Calculated properties

KNaSiH6 [F-43m]
functional: DFT-r2SCAN
volume: 11.5 Å³/atom

PbBiVO5 [C2/m]
functional: r²SCAN+rVV10
volume: 15.1 Å³/atom

Mg2CuAs2 [P3m1], (01-11) surface
functional: DFT-r2SCAN
surface energy: 0.48 J/m2

Rb5H4Cl [P4/m]
functional: DFT-HSE06
computed band gap: 4.02 eV

NaErCl4 [P2/c]
functional: DFT-r2SCAN
energy of formation: -2.46 eV/atom

KIr2BeB [I4mm]
functional: DFT-r2SCAN
net moment: 0.00 μB/atom

HoNiC [P42/mmc]
functional: DFT-r2SCAN
density: 8.82 g/cm³
energy above competing phases: -29 meV/atom
states at Fermi level: 0.35 per eV per atom

CaP2SO9 [P2_1]
functional: DFT-r2SCAN
energy of formation: -2.23 eV/atom